DFT results

Within DFT-HSE06, the $\mathrm{H_{i}}$–$\mathrm{W_{Hf}}$ complex in m-HfO$_{2}$ (total magnetic moment 2 μB for q = -1 and 1 μB for q = -2, metastable configuration at q = -2) is found to have a configuration coordinate displacement ΔQ for the -1/-2 transition of 3.58 amu^½ Å and a largest shift in atomic position between the relaxed -1 and -2 charge states of 0.32 angstrom.
Within DFT-HSE06, the $\mathrm{P_{Si}}$–$\mathrm{Ge_{Si}}$ complex in beta-N$_{4}$Si$_{3}$ (total magnetic moment 1 μB for q = 0 and 0 μB for q = -1, metastable configuration at q = 0) (remark: one charge is never the lowest (negative U); it has rearranged away from the named sites) is found to have a configuration coordinate displacement ΔQ for the 0/-1 transition of 8.58 amu^½ Å and a largest shift in atomic position between the relaxed 0 and -1 charge states of 1.40 angstrom.
Within DFT-r2SCAN, the point defect $\mathrm{As_{Al}}$ in α-Al$_{2}$O$_{3}$ (space group R$\bar{3}$c, #167) (net spin moment: 0 μB for charge +2, 1 μB for charge +1) (remark: one charge is never the lowest (negative U)) is found to have a configuration coordinate displacement ΔQ for the +2/+1 transition of 1.68 amu^½ Å and a largest shift in atomic position between the relaxed +2 and +1 charge states of 0.17 angstrom.
The point defect $\mathrm{La_{Hf}}$ in HfO$_{4}$Zr (space group Pc, #7) (net spin moment: 3 μB for charge +2, 2 μB for charge +1) was studied in HISS (remark: the same atoms are lower as another defect; the spin is unsure), where its configuration coordinate displacement ΔQ for the +2/+1 transition equals 3.33 amu^½ Å and its largest shift in atomic position between the relaxed +2 and +1 charge states equals 0.17 angstrom.
Within DFT-HSE06, the $\mathrm{Sb_{Si}}$–$\mathrm{As_{Si}}$ complex in diamond cubic Si (net spin moment: 0 μB for charge +2, 1 μB for charge +1) (remark: the pair isn't bound at some charges) is found to have a configuration coordinate displacement ΔQ for the +2/+1 transition of 1.19 amu^½ Å and a largest shift in atomic position between the relaxed +2 and +1 charge states of 0.08 angstrom.
The $\mathrm{V_{Ga}}$–$\mathrm{Zn_{Ga}}$ complex in wurtzite GaN (space group P6$_{3}$mc, #186) (net spin moment: 1 μB for charge +1, 0 μB for charge 0) was studied in DFT-r2SCAN (remark: the same atoms are lower as another defect), where its configuration coordinate displacement ΔQ for the +1/0 transition equals 1.53 amu^½ Å and its largest shift in atomic position between the relaxed +1 and 0 charge states equals 0.11 angstrom.
The $\mathrm{H_{i}}$–$\mathrm{C_{O}}$ complex in monoclinic Ga$_{2}$O$_{3}$ (3-coordinate O site, mean O–Ga bond length 1.91 Å, spin-only moments 0 μB (charge +1) and 1 μB (charge 0), charge +1 in a higher-lying local minimum) was studied in DD-r2SCAN (remark: one charge is never the lowest (negative U)), where its configuration coordinate displacement ΔQ for the +1/0 transition equals 6.56 amu^½ Å and its largest shift in atomic position between the relaxed +1 and 0 charge states equals 0.85 angstrom.
The point defect $\mathrm{Rh_{Ga}}$ in zinc-blende GaP (total magnetic moment 2 μB for q = 0 and 3 μB for q = -1, metastable configuration at q = 0) was studied in DFT-r2SCAN, where its configuration coordinate displacement ΔQ for the 0/-1 transition equals 1.74 amu^½ Å and its largest shift in atomic position between the relaxed 0 and -1 charge states equals 0.10 angstrom.
The point defect $\mathrm{N_{i}}$ in bixbyite In$_{2}$O$_{3}$ (space group Ia$\bar{3}$, #206) (net spin moment: 1 μB for charge +2, 2 μB for charge +1) was studied in DFT-r2SCAN, where its configuration coordinate displacement ΔQ for the +2/+1 transition equals 7.87 amu^½ Å and its largest shift in atomic position between the relaxed +2 and +1 charge states equals 1.14 angstrom.
Within DD-r2SCAN, Tc on Si's site in α-quartz SiO2 (space group P3221) (net spin 1 μB at charge +2 and 2 μB at charge +1) is found to have a configuration coordinate displacement ΔQ for the +2/+1 transition of 2.26 amu^½ Å and a largest shift in atomic position between the relaxed +2 and +1 charge states of 0.26 angstrom.
Within DFT-r2SCAN, Co on Ti's site in anatase TiO2 (space group I41/amd) (net spin 2 μB at charge +1 and 1 μB at charge 0) (remark: the same atoms are lower as another defect) is found to have a configuration coordinate displacement ΔQ for the +1/0 transition of 1.77 amu^½ Å and a largest shift in atomic position between the relaxed +1 and 0 charge states of 0.15 angstrom.
Interstitial Pt in zinc-blende GaAs (space group F-43m) (net spin 1 μB at charge +1 and 0 μB at charge 0) was studied in HISS, where its configuration coordinate displacement ΔQ for the +1/0 transition equals 5.51 amu^½ Å and its largest shift in atomic position between the relaxed +1 and 0 charge states equals 0.30 angstrom.
The $\mathrm{V_{Si}}$–$\mathrm{P_{Si}}$ complex in 4H-CSi (space group P6$_{3}$mc, #186) (one Si(h) and one Si(k) site, total magnetic moment 2 μB in charge state +1 and 3 μB in charge state 0, metastable configuration for charge +1) was studied in DD-r2SCAN (remark: the same atoms are lower as another defect; may be a broken-symmetry spin state; the spin is unsure), where its configuration coordinate displacement ΔQ for the +1/0 transition equals 0.78 amu^½ Å and its largest shift in atomic position between the relaxed +1 and 0 charge states equals 0.12 angstrom.